Calculations on In2AlBN4 (P3m1) (2 + 2 superlattice) with vdW-DF-cx yield a cell volume per atom of 11.8 Å³/atom. With Stillinger-Weber (force field), we obtain for ZnCd₂S₂Te (Imm2) a G_H of 32.85 GPa, an E_VRH of 84.25 GPa, a VRH Poisson's ratio of 0.282, a longitudinal wave speed c_L in a polycrystal of 4.587 km s⁻¹, a v_t (polycrystal) of 2.526 km s⁻¹ and a Debye temperature from elastic constants of 283.3 K. With PBE, we obtain for Hg₂Cd₂S₂TeSe (Pm) (2 + 2 superlattice) a mean nearest-neighbour (NN) distance of selenium for a coordination number of 4 of 2.692 angstrom and a mean nearest-neighbour (NN) distance of tellurium for a coordination number of 4 of 2.825 angstrom. With HSE06, we obtain for a two-dimensional structure of InTe (two layers, turned 180°, Te over In) a theoretical energy band gap of 1.55 eV.